## cubic V₃P [Pm3̄n, cubic]
DFT (PBEsol) results
resistivity ρ at 300 K: 48.3 micro-ohm cm